Calculated properties

According to GGA-PBE, sulvanite Cu3VS4 in P-43m has a cell parameter a of 5.435 Å, a density ρ of 3.824 g cm⁻³, a mean nearest-neighbor separation of 2.252 Å and an average nearest-neighbor distance around S (CN = 4) of 2.288 Å. Measurements on it find a = 5.38 Å (H2_4, diffraction) and a density of 4 g/cm³ (sulvanite).
At the GGA-PBEsol level, a (0 0 1)-oriented surface of orthorhombic ZrGe2 in Cmcm (film 3.8 angstroms in thickness) shows a surface energy per unit area of 1.47 J/m^2.
At the MACE-MPA-0 (machine-learned potential) level, Cd substituting for Ga (next to 3 As and 1 Sb) in Ga2AsSb in P3m1 (1 in 18) shows a substitutional energy of 0.17 eV.
According to r²SCAN, a (0 0 1)-oriented surface of monoclinic Sc2AlN3 in C2/m (film 17.7 angstroms in thickness) has a mean nearest-neighbor separation of 2.085 Å, an extent of the slab's atomic coordinates along the surface normal of 16.37 Å and a closest atom–atom distance of 2.014 Å.
According to r²SCAN+D3(BJ), neutral antisite hafnium on the zirconium sublattice in trigonal HfZrSe3Te in P3m1 (24 atoms/cell) has a density of electronic states g(E) within roughly 0.4 eV on either side of the Fermi level of 0.157 states/eV per atom.
According to LDA (VWN), rhombohedral Sc3InN4 in R-3m has a calculated band gap of 0.58 eV.
At the PBE0@PBE level, diamond (C) shows a calculated band gap of 5.89 eV. Experimentally, it has a band gap of 5.5 eV (diamond, bulk).
At the AM05 level, In3AlGa2N6 in P31m shows an electron band mass of 0.10 m₀.
At the PET-OMat-S (machine-learned potential) level, a (0 1 0)-oriented surface of orthorhombic Ga2AlAs3 in Imm2 (film 6.0 angstroms in thickness) shows a surface energy per unit area of 0.59 J/m^2.
According to GGA-PBE, a (0 1 0)-oriented surface of orthorhombic SiGe in Imm2 (19.4 Å thick hydrogen-passivated film) has an electron affinity of 3.88 eV.
At the PET-MAD-S 1.6 (machine-learned potential) level, a (0 0 1)-oriented surface of monoclinic WGeSi in C2/m (film 18.3 angstroms in thickness) shows a surface energy per unit area of 1.33 J/m^2.
According to GGA-PBEsol, a (0 1 0)-oriented surface of monoclinic IrPd3 in P2_1/m (film 7.7 angstroms in thickness) has a surface energy per unit area of 2.24 J/m^2.
At the r²SCAN level, a (1 0 0)-oriented surface of orthorhombic CoPdGe2 in Pmn2_1 (film 8.5 angstroms in thickness) shows a calculated band gap of 0.00 eV.
At the r²SCAN level, a neutral Zr vacancy in HfZrSi2O8 in I-4 (60-atom cell) shows a net μ_spin per cell of 4 μB and a largest local spin magnetic moment μ_spin of 0.408 μB.
According to GGA-PBEsol, a bismuth-on-calcium substitution (next to 2 Se and 4 Te) in cubic Ca4Te3Se in Pm-3m (x_Bi = 6.25%) (remark: doubtful: the moment doesn't fit the electron count, so bands are partly filled on this k-mesh) has a net μ_spin per cell of 0.778 μB and a largest local spin magnetic moment μ_spin of 0.189 μB.
At the vdW-DF-cx level, a (1 1 0)-oriented surface of L10 NiPt in P4/mmm (film 9.5 angstroms in thickness) shows a work function Φ of 5.14 eV.
According to rev-vdW-DF2, the (10-10) surface of Ti2CN in R-3m (5.2 Å film) has a work function Φ of 4.20 eV.
At the GGA-PBE level, neutral antisite silicon on the tungsten sublattice in orthorhombic W2MoSi6 in Fmmm (27-atom cell, μ_i = μ_i(pure element)) (remark: doubtful: it includes the strain energy of another functional's geometry) shows a defect formation energy of 4.59 eV.
At the PET-MAD-S 1.6+D3(BJ) (machine-learned potential) level, Al4BSb5 in Imm2 shows an isotropic shear modulus μ (Hill approximation) of 34.87 GPa, an E_VRH of 87.68 GPa, a Voigt-Reuss-Hill Poisson ratio ν_VRH of 0.257, a calculated Vickers hardness (empirical relation) of 5.266 GPa, an isotropic aggregate V_P of 4.841 km s⁻¹ and a transverse sound velocity v_t of the polycrystalline aggregate of 2.768 km s⁻¹.
According to PET-OMAD-S (machine-learned potential), orthorhombic Ti3MoN2 in Imm2 has a bulk modulus K of 192 GPa.
At the HSE06@PBE level, the (010) surface of HfSn3O8 in Cmmm (10.3 Å film) shows a calculated direct gap E_g,dir of 2.813 eV.
At the PBE+D3 level, a (0 0 1)-oriented surface of NaCl-type MgTe (film 17.9 angstroms in thickness) shows an E_vac − E_VBM of 4.92 eV.
According to PET-OMAD-S (machine-learned potential), In5Sb3 in I4/mmm has a bulk modulus K of 47 GPa.
At the PBE0@PBE level, rhombohedral InGaS2 in R3m shows a calculated direct gap E_g,dir of 2.259 eV.
According to LDA, a cobalt-on-copper substitution in hexagonal Cu3Sn in P6_3/mmc (x_Co = 8.33%) has a density of electronic states g(E) within roughly 0.4 eV on either side of the Fermi level of 0.427 states/eV per atom and a spin polarization around the Fermi energy of -8.56 %.
At the r²SCAN level, a (10-10)-oriented surface of 2H-ZnSe (film 14.0 angstroms in thickness) shows a surface energy per unit area of 0.38 J/m^2. In the lab, ZnSe (F-43m) shows a surface energy of 0.6 J/m² ((110) face, fracture energy, fracture experiments).
According to GGA-PBE, a sheet of Bi3SbTe6 has an electron affinity of 4.25 eV.
At the LDA level, TiNbW2Al12 in Fmmm shows a density of electronic states g(E) within roughly 0.4 eV on either side of the Fermi level of 0.328 states/eV per atom.
At the SCAN level, a two-dimensional crystal of monoclinic SnGeS2Se2 in Pm (1 monolayer) shows a calculated direct gap E_g,dir of 0.714 eV.
According to LDA, a neutral missing arsenic atom (site 4 of 4) in trigonal Ga3AlAs4 in P3m1 (32 atoms/cell) (remark: doubtful) has a net μ_spin per cell of 0.117 μB and a largest local spin magnetic moment μ_spin of 0.026 μB.
According to GGA-PBE, a (0 1 0)-oriented surface of orthorhombic TaWMo2 in Cmm2 (film 6.8 angstroms in thickness) has a work function Φ of 4.68 eV.
At the PET-OMat-S (machine-learned potential) level, a (1 1 0)-oriented surface of orthorhombic FeCoB in Fmmm (film 5.3 angstroms in thickness) shows a surface energy per unit area of 2.67 J/m^2.